DFT-r2SCAN run on Ga3AuSr2 [P-6m2, #187] finished: CIE L* = 79, CIELAB red-green coordinate a* = -5, color parameter b* = 3, CIELAB chroma C* = 6
DFT-r2SCAN run on AuPt3La4 [Pmm2, #25] finished: real part of the dielectric constant at a wavelength of 633 nm = -0.28, optical dielectric constant (imaginary part, 633 nm) = 10